DFT results

## Zn₃CuRh₂ [Cmmm]
DFT-r2SCAN results
C11: 287 GPa
C12: 91.9 GPa
C13: 155 GPa
C22: 269 GPa
C23: 139 GPa
C33: 219 GPa

## ScLuO₂ [R3̄m]
DFT-r2SCAN results
Sc–O nearest-neighbor distance: 2.02 Å
Lu–O nearest-neighbor distance: 2.25 Å

## ScCoRu [Imma]
DFT-r2SCAN results
logarithmic derivative of the magnetic moment with respect to volume: 1.58
bulk modulus B: 156 GPa

## Ir₃Co [R3̄m]
DFT-r2SCAN results
cobalt electric field gradient (V_zz): -1.83 ×10²¹ V/m²
electric field gradient asymmetry η at the cobalt nucleus: 0.00
Co NQCC (absolute value): 18.5 MHz
highest NQR transition frequency for Co: 3.97 MHz

## Ba4InTe5 [I4]
r2SCAN+rVV10 results
C16: -8.6 GPa

## MoBi₁₄O₂₄ [P1]
DFT-r2SCAN results
calculated density: 8.50 g/cm^3

## Mo₂WTe₂Se₂S₂ [P3m1]
r2SCAN+rVV10 results
interband threshold energy E_ib: 1.11 eV
solar-weighted absorptance of an optically thick sample: 61 %
fraction of daylight transmitted by a 10-nm-thick film: 35 %
hyperbolic spectral bandwidth Δ(ħω): 0.00 eV
avg. Im ε_inter for λ from 800 to 2500 nm: 1.7

## C7H2Cl3N [P21/c]
r2SCAN+SOC results
VB spin splitting: 0.00 meV
valence-band spin-splitting coefficient α: 0.00 eV Å
CB spin splitting: 0.00 meV
conduction-band spin-splitting coefficient α: 0.00 eV Å